DFT results

With SG4, we obtain for the Rh_Sc[0] defect in Ga₃Pd₂RhSc₃ [P-62m] (periodic cell with 27 atoms) an electronic DOS in a window of about ±0.4 eV centered on the Fermi energy of 0.584 states/eV per atom.
Calculations on NiAl₇Cu₄O₁₆ [P2/m] (far configuration) with optPBE-vdW yield an electronic DOS in a window of about ±0.4 eV centered on the Fermi energy of 0.483 states/eV per atom, a DOS spin polarization near E_F of -61.11 %, a total spin magnetic moment of the cell of 5.997 μ_B and a maximum local spin moment of 0.561 μ_B.
With PBEsol, we obtain for the Oᵢ[0] defect in IrTi₆Ge₂ [P-62m] (periodic cell with 27 atoms) an electronic DOS in a window of about ±0.4 eV centered on the Fermi energy of 0.906 states/eV per atom.
With r2SCAN, we obtain for a neutral Co vacancy in WRuCo2 [P4/mmm] (32-atom cell) an electronic DOS in a window of about ±0.4 eV centered on the Fermi energy of 0.799 states/eV per atom.
With HSE06, we obtain for the Hf_Ta defect (3-fold site) in AlTa₃C₂ MAX phase (16.7% Hf-doped) an electronic DOS in a window of about ±0.4 eV centered on the Fermi energy of 0.231 states/eV per atom.
Calculations on Cu₂CaSb₂O₄Se₂ [C2/m] with rVV10 yield an electronic DOS in a window of about ±0.4 eV centered on the Fermi energy of 0.436 states/eV per atom.
With OFR2, we obtain for Bi₂AgIrO₈ [P2/m] an electronic DOS in a window of about ±0.4 eV centered on the Fermi energy of 0.458 states/eV per atom.
With AM05, we obtain for the v_Sc[0] defect (10-fold site) in InSc₄S₂ [Cmcm] (periodic cell with 28 atoms) an electronic DOS in a window of about ±0.4 eV centered on the Fermi energy of 0.676 states/eV per atom.
Calculations on the Bᵢ[0] defect in In₃ZnBa [I4mm] (periodic cell with 25 atoms) with LDA yield an electronic DOS in a window of about ±0.4 eV centered on the Fermi energy of 0.334 states/eV per atom.
Calculations on Ba2F5 [Ibam] with r2SCAN yield an electronic DOS in a window of about ±0.4 eV centered on the Fermi energy of 0.997 states/eV per atom.
Calculations on a neutral P vacancy in In2Al2N3P [Pm] (32-atom cell) with PBEsol yield an electronic DOS in a window of about ±0.4 eV centered on the Fermi energy of 0.103 states/eV per atom.
With HISS+SOC, we obtain for AlZn₂Ca₅ [Fmmm] an electronic DOS in a window of about ±0.4 eV centered on the Fermi energy of 0.545 states/eV per atom.
With r2SCAN+D3(BJ), we obtain for the Nᵢ[0] defect in TiScP [P4/nmm] (periodic cell with 48 atoms) an electronic DOS in a window of about ±0.4 eV centered on the Fermi energy of 0.700 states/eV per atom.
With r2SCAN+D4, we obtain for Al₅ZnS₈ [I-4m2] an electronic DOS in a window of about ±0.4 eV centered on the Fermi energy of 0.164 states/eV per atom.
With HSE06, we obtain for a neutral Rh vacancy in Mg6RhAg [I4/mmm] (72-atom cell) an electronic DOS in a window of about ±0.4 eV centered on the Fermi energy of 0.296 states/eV per atom.
With r2SCAN, we obtain for GaAl₅Cu₂Ir₈ [Amm2] an electronic DOS in a window of about ±0.4 eV centered on the Fermi energy of 0.358 states/eV per atom and an E_mix (ref. Ir₄CuGa₃ and Ir₄CuAl₃, both I4/mmm) of 2.692 meV/atom.
Calculations on the v_C[0] defect (site 4 of 4) in Ti₅HfC₃ [C2/m] (periodic cell with 36 atoms) with HSE06 yield an electronic DOS in a window of about ±0.4 eV centered on the Fermi energy of 0.466 states/eV per atom.
With r2SCAN, we obtain for Rh substituting for Pd in Pd3In [Pm-3m] (1 in 24) an electronic DOS in a window of about ±0.4 eV centered on the Fermi energy of 0.739 states/eV per atom.
Calculations on Li substituting for Ca in Ca2RuZn3 [R-3m] (1 in 8) with PBEsol yield an electronic DOS in a window of about ±0.4 eV centered on the Fermi energy of 0.448 states/eV per atom.
With r2SCAN+D3(BJ), we obtain for the Hf_Te[0] defect in ZrHf₃Se₆Te₂ [P2/m] (periodic cell with 24 atoms) an electronic DOS in a window of about ±0.4 eV centered on the Fermi energy of 0.390 states/eV per atom.
With r2SCAN, we obtain for the K_Ba defect (next to 3 Ba, 12 Mg and 1 Sr) in ordered Ba₀.₇₅Sr₀.₂₅Mg₂ [P3m1] (1 in every 9 substituted) an electronic DOS in a window of about ±0.4 eV centered on the Fermi energy of 0.737 states/eV per atom.
With PBEsol, we obtain for the Co_Ir defect in pyrite IrO₂ (1 in every 16 substituted) an electronic DOS in a window of about ±0.4 eV centered on the Fermi energy of 0.611 states/eV per atom.
With SCAN+rVV10, we obtain for the C_N defect (site 4 of 6) in NbTa₂Hf₃N₆ [P3m1] (1 in every 24 substituted) an electronic DOS in a window of about ±0.4 eV centered on the Fermi energy of 0.277 states/eV per atom.
With PBEsol, we obtain for the v_Y[0] defect in Fe₂Y₂CSi₂ [C2/m] (periodic cell with 28 atoms) an electronic DOS in a window of about ±0.4 eV centered on the Fermi energy of 0.509 states/eV per atom.